Simulation summary

compound & space group & system & theory & remark & electron band mass [mₑ] \\
\hline
Cd7ZnS8 & P3m1, trigonal & - & DFT-PBEsol & - & 0.12 \\
AuCl & - & sheet, on the lattice of AuBr & DFT-PBE & - & 2.70 \\
InGa4AlAs6 & P3m1, trigonal & - & DFT-PBEsol & doubtful: the gap is so narrow that the bands may be inverted & 0.03 \\
CsTlCl3 & Fm-3m, cubic & +2% [111] uniaxial strain & DFT (r2SCAN) & - & 0.29 \\
β-Sn3N4 & P63/m, hexagonal & - & DFT (r2SCAN) & doubtful: the gap is so narrow that the bands may be inverted & 0.09 \\
Sr3SeTe2 & P-6m2, hexagonal & with the lattice vectors of Ca3SeTe2 & DFT (r2SCAN) & - & 0.45 \\
MgZnO2 & Cm & +2% biaxial strain in the (100) plane & DFT (r2SCAN) & - & 0.30 \\
B5P3As2 & R3m, rhombohedral & +3% (0001) biaxial strain, out-of-plane dimension fixed & GFN1-xTB (tight binding) & - & 0.46 \\